Calculated properties

Compound & Symmetry & Case & Functional & Result \\
\hline
magnesium zirconium nitride (MgZr3N) & No. 221 & - & hybrid DFT (HSE06) & DOS within ~0.2 eV of E_F 0.355 states/eV per atom \\
titanium gold boride (Ti2AuB2) & No. 65 & - & DFT (PBEsol) & DOS within ~0.2 eV of E_F 0.386 states/eV per atom; Hill-averaged shear modulus G_H 140.2 GPa; E_VRH 343.9 GPa; Poisson's ratio (Voigt–Reuss–Hill average) 0.227; longitudinal sound velocity v_l (polycrystalline) 6.617 km/s; isotropic aggregate V_S 3.934 km/s \\
Ta3Nb4 & I4/mmm & -2.4% biaxial strain in the (001) plane & DFT (PBEsol) & DOS within ~0.2 eV of E_F 1.410 states/eV per atom; energy relative to the unstrained structure 15.59 meV atom⁻¹; average in-plane stress (tensile positive) -6.801 GPa \\
intermetallic Ta2Al & No. 139 & - & HSEsol+SOC & DOS within ~0.2 eV of E_F 0.741 states/eV per atom; mean Fermi speed 3.653 10⁵ m/s \\
intermetallic YZrInAl & No. 99 & - & DFT (PBEsol) & DOS within ~0.2 eV of E_F 0.777 states/eV per atom; mean Fermi speed 3.193 10⁵ m/s \\
intermetallic Sc2RuPt & No. 123 & - & WC & DOS within ~0.2 eV of E_F 0.255 states/eV per atom \\
WZnAl2 & I-4m2 & +2% biaxial strain in the (001) plane & WC+SOC & DOS within ~0.2 eV of E_F 0.135 states/eV per atom \\
Si2Ge3C & No. 44 & +1.5% shear strain between [010] and [100] & PBEsol+SOC & DOS within ~0.2 eV of E_F 0.044 states/eV per atom \\
intermetallic CaTi2Cu3 & No. 123 & - & DFT (r2SCAN) & DOS within ~0.2 eV of E_F 0.720 states/eV per atom; near-E_F spin polarization 10.83 %; maximum site-projected spin moment 0.656 Bohr magnetons \\
PtPd & P63/mmc & - & hybrid DFT (HSE06) & DOS within ~0.2 eV of E_F 1.198 states/eV per atom; mean Fermi speed 4.154 10⁵ m/s \\
hexagonal Co2Ge & No. 194 & - & DFT (r2SCAN) & DOS within ~0.2 eV of E_F 0.884 states/eV per atom \\
Ti2W3CN4 & No. 156 & - & hybrid DFT (HSE06) & DOS within ~0.2 eV of E_F 0.312 states/eV per atom \\